Calculated properties

Calculations on a Zn atom (neighbours O at 1.95, 1.97, 1.99 and 2.10 Å; nearest metal Zn at 3.11 Å; 4.13 Å from the defect) at interstitial H (charge 0; as H on metal; nearest metals Zn at 1.8 Å, Ga at 2.4 Å, Ga at 2.6 Å, Ga at 3.1 Å and Ga at 3.3 Å) in a-In–Ga–Zn–O with cation ratio In:Ga:Zn = 1:3:2 with LAK on r2SCAN geometries (remark: a learned potential made the glass; this form is never the stable one in HSE06) yield a s-projected atomic spin population (PAW sphere) of 0.000 electrons, a n_p↑ − n_p↓ within the atomic PAW sphere of 0.001 electrons and a l = 2 spin population in the atom's PAW augmentation sphere of 0.006 electrons. Calculations on a Ga atom (neighbours O at 1.81, 1.84 and 1.86 Å; nearest metal Ga at 2.73 Å; 1.86 Å from the defect) with the most spin in its sphere at an O vacancy holding one H (charge 0; as H on metal; the missing O was bonded to 2 Ga and 1 Zn; nearest metals Ga at 1.8 Å, Ga at 2.0 Å, Zn at 2.4 Å, Ga at 3.1 Å and Ga at 3.1 Å) in amorphous gallium-zinc oxide (5:1 Ga:Zn) with HSE06 on r2SCAN geometries (remark: a learned potential made the glass; this form is never the stable one in HSE06) yield a s-projected atomic spin population (PAW sphere) of 0.053 electrons, a n_p↑ − n_p↓ within the atomic PAW sphere of 0.094 electrons and a l = 2 spin population in the atom's PAW augmentation sphere of 0.019 electrons. With LAK on r2SCAN geometries, we obtain for a Zn atom (neighbours O at 1.94, 1.95, 1.97 and 1.99 Å; nearest metal Ga at 2.83 Å; 2.58 Å from the defect) at interstitial H (charge 0; as H on metal; nearest metals Zn at 1.8 Å, Zn at 1.8 Å, Zn at 2.0 Å, Zn at 2.6 Å and Ga at 2.8 Å) in amorphous gallium-zinc oxide (1:2 Ga:Zn) (remark: a learned potential made the glass; the structure isn't a minimum in HSE06; this form is never the stable one in HSE06) a s-projected atomic spin population (PAW sphere) of -0.002 electrons, a n_p↑ − n_p↓ within the atomic PAW sphere of -0.003 electrons and a l = 2 spin population in the atom's PAW augmentation sphere of 0.002 electrons. With HSE06 on r2SCAN geometries, we obtain for an O atom (neighbours Ga at 1.88 Å (which has 3 O), Ga at 1.88 Å (5 O), Zn at 2.32 Å (5 O), In at 2.51 Å (5 O); 3.17 Å from the defect) at an O vacancy (charge +1; the missing O was bonded to 1 In and 2 Ga; nearest metals Ga at 1.6 Å, Ga at 2.0 Å, In at 2.5 Å, Zn at 3.4 Å and Zn at 3.5 Å) in a-In–Ga–Zn–O with cation ratio In:Ga:Zn = 2:1:2 (remark: a learned potential made the glass; the structure isn't a minimum in HSE06; it may ionize in a larger cell; this form is never the stable one in HSE06) a s-projected atomic spin population (PAW sphere) of 0.004 electrons and a n_p↑ − n_p↓ within the atomic PAW sphere of 0.051 electrons. With r²SCAN, we obtain for an In atom (neighbours O at 2.16, 2.16, 2.17 and 2.17 Å; nearest metal In at 3.14 Å; 1.96 Å from the defect) with the most spin in its sphere at an O vacancy (charge +1; the missing O was bonded to 3 In; nearest metals In at 2.0 Å, In at 2.1 Å, In at 2.5 Å, In at 3.4 Å and In at 3.7 Å) in amorphous In2O3 (remark: a learned potential made the glass; this form is never the stable one in HSE06) a s-projected atomic spin population (PAW sphere) of 0.064 electrons, a n_p↑ − n_p↓ within the atomic PAW sphere of 0.061 electrons and a l = 2 spin population in the atom's PAW augmentation sphere of 0.006 electrons. With r²SCAN, we obtain for an O atom (neighbours Ga at 1.89 Å (which has 4 O), Zn at 1.99 Å (4 O), Zn at 2.02 Å (4 O), In at 2.34 Å (5 O); 2.91 Å from the defect) at an O vacancy (charge +1; the missing O was bonded to 1 In, 1 Ga and 1 Zn; nearest metals In at 1.9 Å, Zn at 2.2 Å, Ga at 2.8 Å, Zn at 3.1 Å and Zn at 3.3 Å) in a-In–Ga–Zn–O with cation ratio In:Ga:Zn = 1:1:4 (remark: a learned potential made the glass; it may ionize in a larger cell; this form is never the stable one in HSE06) a s-projected atomic spin population (PAW sphere) of 0.011 electrons and a n_p↑ − n_p↓ within the atomic PAW sphere of 0.033 electrons. With r²SCAN, we obtain for an O atom (neighbours Ga at 1.88 Å (which has 4 O), Ga at 1.94 Å (4 O), In at 2.19 Å (5 O), In at 2.43 Å (5 O); 2.96 Å from the defect) at an O vacancy holding one H (charge 0; as H on metal; the missing O was bonded to 3 In and 1 Ga; nearest metals Ga at 2.2 Å, In at 2.4 Å, In at 2.5 Å, In at 2.6 Å and Zn at 3.1 Å) in a-In–Ga–Zn–O with cation ratio In:Ga:Zn = 1:2:1 (remark: a learned potential made the glass; it may ionize in a larger cell; this form is never the stable one in HSE06) a s-projected atomic spin population (PAW sphere) of 0.012 electrons and a n_p↑ − n_p↓ within the atomic PAW sphere of 0.055 electrons. With HSE06 on r2SCAN geometries, we obtain for an O atom (neighbours In at 2.17 Å (which has 4 O), In at 2.18 Å (6 O), In at 2.21 Å (6 O), In at 2.39 Å (6 O); 3.0 Å from the defect) at an O vacancy (charge +1; the missing O was bonded to 3 In; nearest metals In at 2.0 Å, In at 2.2 Å, In at 2.3 Å, In at 3.1 Å and In at 3.6 Å) in amorphous In-Ga-Zn oxide (In:Ga:Zn = 10:1:1) (remark: a learned potential made the glass; it may ionize in a larger cell; this form is never the stable one in HSE06) a s-projected atomic spin population (PAW sphere) of 0.006 electrons and a n_p↑ − n_p↓ within the atomic PAW sphere of 0.038 electrons. With HSE06 on r2SCAN geometries, we obtain for an In atom (neighbours O at 2.08, 2.10, 2.12, 2.13 and 2.22 Å; nearest metal Zn at 2.97 Å; 4.73 Å from the defect) at an O vacancy (charge +1; the missing O was bonded to 3 In; nearest metals In at 2.1 Å, In at 2.1 Å, In at 2.5 Å, Zn at 2.9 Å and In at 3.3 Å) in a-In–Ga–Zn–O with cation ratio In:Ga:Zn = 4:2:3 (remark: a learned potential made the glass; it may ionize in a larger cell; this form is never the stable one in HSE06) a s-projected atomic spin population (PAW sphere) of 0.005 electrons, a n_p↑ − n_p↓ within the atomic PAW sphere of 0.003 electrons and a l = 2 spin population in the atom's PAW augmentation sphere of 0.000 electrons. Calculations on an In atom (neighbours O at 2.05, 2.10, 2.13, 2.18 and 2.18 Å; nearest metal Zn at 3.05 Å; 4.47 Å from the defect) at an O vacancy (charge +1; the missing O was bonded to 1 In and 2 Ga; nearest metals In at 1.4 Å, Ga at 1.8 Å, Ga at 3.2 Å, Ga at 3.3 Å and Ga at 3.4 Å) in a-In–Ga–Zn–O with cation ratio In:Ga:Zn = 1:4:1 with r²SCAN (remark: a learned potential made the glass; this form is never the stable one in HSE06) yield a s-projected atomic spin population (PAW sphere) of 0.001 electrons, a n_p↑ − n_p↓ within the atomic PAW sphere of 0.002 electrons and a l = 2 spin population in the atom's PAW augmentation sphere of 0.001 electrons. Calculations on an H atom (neighbours Zn at 1.84 Å (which has 4 O), In at 2.00 Å (4 O); nearest O at 2.60 and 2.72 Å) at an O vacancy holding one H (charge 0; as H on metal; the missing O was bonded to 2 In and 1 Zn; nearest metals In at 2.3 Å, Zn at 2.5 Å, Zn at 2.6 Å, In at 2.7 Å and In at 2.8 Å) in amorphous indium-zinc oxide (1:5 In:Zn) with HSE06 on r2SCAN geometries (remark: a learned potential made the glass; the structure isn't a minimum in HSE06; this form is never the stable one in HSE06) yield a s-projected atomic spin population (PAW sphere) of 0.016 electrons. Calculations on an In atom (neighbours O at 2.05, 2.06, 2.07 and 2.08 Å; nearest metal Zn at 3.11 Å; 4.8 Å from the defect) at an O vacancy (charge +1; the missing O was bonded to 1 In and 2 Ga; nearest metals Ga at 1.8 Å, Ga at 2.1 Å, In at 2.6 Å, Ga at 3.3 Å and Zn at 3.6 Å) in a-In–Ga–Zn–O with cation ratio In:Ga:Zn = 3:2:1 with HSE06 on r2SCAN geometries (remark: a learned potential made the glass; it may ionize in a larger cell; this form is never the stable one in HSE06) yield a s-projected atomic spin population (PAW sphere) of 0.004 electrons, a n_p↑ − n_p↓ within the atomic PAW sphere of 0.001 electrons and a l = 2 spin population in the atom's PAW augmentation sphere of 0.000 electrons. Calculations on a Ga atom (neighbours O at 1.87, 1.89, 1.91, 1.95 and 1.96 Å; nearest metal Ga at 2.89 Å; 2.53 Å from the defect) at interstitial H (charge 0; as unbonded H; nearest metals Ga at 2.4 Å, Ga at 2.4 Å, Ga at 2.5 Å, Ga at 2.7 Å and Ga at 3.0 Å) in amorphous Ga2O3 with r²SCAN (remark: a learned potential made the glass; this form is never the stable one in HSE06) yield a s-projected atomic spin population (PAW sphere) of -0.002 electrons, a n_p↑ − n_p↓ within the atomic PAW sphere of -0.003 electrons and a l = 2 spin population in the atom's PAW augmentation sphere of 0.001 electrons. With LAK on r2SCAN geometries, we obtain for a Ga atom (neighbours O at 1.82, 1.86 and 1.94 Å; nearest metal Zn at 2.83 Å; 1.87 Å from the defect) with the most spin in its sphere at an O vacancy (charge +1; the missing O was bonded to 1 Ga and 2 Zn; nearest metals Ga at 1.9 Å, Zn at 2.3 Å, Zn at 2.3 Å, Zn at 3.1 Å and In at 3.7 Å) in amorphous InGaZnO4 of low density (5.24 g/cm³) (remark: a learned potential made the glass; this form is never the stable one in HSE06) a s-projected atomic spin population (PAW sphere) of 0.144 electrons, a n_p↑ − n_p↓ within the atomic PAW sphere of 0.111 electrons and a l = 2 spin population in the atom's PAW augmentation sphere of 0.002 electrons. Calculations on an In atom (neighbours O at 2.01, 2.19, 2.19, 2.20 and 2.47 Å; H at 1.95 Å; nearest metal Zn at 2.96 Å; 1.95 Å from the defect) at an O vacancy holding two H (charge +1; as two H on metals; the missing O was bonded to 4 In and 1 Zn; nearest metals Zn at 1.9 Å, In at 2.4 Å, In at 2.6 Å, In at 2.8 Å and In at 2.8 Å) in amorphous indium-zinc oxide (5:1 In:Zn) with LAK on r2SCAN geometries (remark: a learned potential made the glass; the structure isn't a minimum in HSE06; this form is never the stable one in HSE06) yield a s-projected atomic spin population (PAW sphere) of 0.010 electrons, a n_p↑ − n_p↓ within the atomic PAW sphere of 0.010 electrons and a l = 2 spin population in the atom's PAW augmentation sphere of 0.016 electrons. With r²SCAN, we obtain for a Zn atom (neighbours O at 1.95, 1.96, 1.97, 2.11 and 2.50 Å; nearest metal Zn at 2.90 Å; 4.11 Å from the defect) at an O vacancy (charge +1; the missing O was bonded to 2 Ga and 2 Zn; nearest metals Ga at 1.8 Å, Zn at 2.1 Å, Ga at 2.4 Å, Zn at 2.5 Å and Ga at 3.4 Å) in amorphous gallium-zinc oxide (2:1 Ga:Zn) (remark: a learned potential made the glass; this form is never the stable one in HSE06) a s-projected atomic spin population (PAW sphere) of 0.003 electrons, a n_p↑ − n_p↓ within the atomic PAW sphere of 0.003 electrons and a l = 2 spin population in the atom's PAW augmentation sphere of 0.002 electrons.